Simulation summary

B2 NpTe by LDA → magnetic moment 2.28 μB/atom
CsPdC2N2Br (space group I4/mmm), at 2 GPa by HSE06 → lattice parameter a 7.160 Å, unit cell dimension c 12.82 Å, volumetric mass density 3.752 g/cc, nearest-neighbor distance averaged over all atoms 1.907 Å, shortest C nearest-neighbour distance 1.154 Å, distance from carbon to the furthest atom in its first coordination sphere 1.154 Å
L12 PtNi3 (space group Pm-3m), +1.5% uniaxial strain along [110] by PET-OMat-S (machine-learned potential) → E_strained − E_unstrained 1.933 meV/atom, uniaxial tensile stress (negative in compression) 3.300 GPa
ordered In0.8Al0.2P0.6Sb0.4 (space group Imm2) by r2SCAN → enthalpy of formation -0.30 eV per atom
cubic PbZrO3 by HSE06+BSE → median of the energy distribution of optical transitions 5.807 eV
LiTlO (space group C2/m) by LDA (remark: doubtful: it includes the strain energy of another functional's geometry) → total-energy difference E − E_Pmmn 53.85 meV/atom
BeCu3S4 (space group P-43m) by HSE06 → density of states within about 0.2 eV of the Fermi energy 0.347 states/eV per atom, isotropic shear modulus μ (Hill approximation) 33.08 GPa, aggregate Young's modulus Y (VRH) 88.10 GPa, stiffness matrix element C11 122.1 GPa, stiffness matrix element C12 69.63 GPa, stiffness matrix element C44 38.62 GPa
PtCd7 (space group Fm-3m) by SevenNet-l3i5 (machine-learned potential) → lowest ω_opt(Γ) (< 0 if imaginary) 24.60 cm-1
BaMgAg5P2 (space group P4/mmm) by MACE-MPA-0 (machine-learned potential) → lowest ω_opt(Γ) (< 0 if imaginary) 60.22 cm-1
AuIn3P2Te2 (space group P-4m2) by TASK (remark: doubtful: the gap is so narrow that the bands may be inverted) → effective mass of electrons 0.03 m0
ordered Ga0.5Al0.5Te (space group I4/mcm) by PBEsol → effective mass of electrons 0.40 m0
MgAl2SnO6 (space group P-3m1) by SCAN+rVV10 → lowest photon energy hν with α ≥ 10 μm⁻¹ 5.323 eV, spectral reflectance at 589 nm 8.797 %, real refractive index (589 nm) 1.836, 589 nm extinction coefficient 0.097, real refractive index (193 nm) 1.978, 193 nm extinction coefficient 0.308
MnCo5Ga6 (space group Immm) by PBEsol → enthalpy of formation -0.28 eV per atom
FeIr6Cu (space group P4/mmm), -3.6% uniaxial strain along [110] by r²SCAN+SOC → density of states within about 0.2 eV of the Fermi energy 0.995 states/eV per atom, highest spin magnetic moment among all atomic sites 3.125 μ_B, magnitude of the largest atomic orbital magnetic moment 0.099 μ_B
NaCP (space group Cm), at 0.5 GPa by WC → computed VBM–CBM gap 1.56 eV
C12H4I4O2S4 (space group P-1), at 8 GPa by rVV10 → lowest ω_opt(Γ) (< 0 if imaginary) 57.48 cm-1